Computed values

Li2B2Se5 [#63], (110)-oriented surface by r²SCAN+rVV10 => surface energy σ 0.25 J/m^2
Ag2HgSnSe4 [Pmn21] by r²SCAN+rVV10 => incompressibility 45 GPa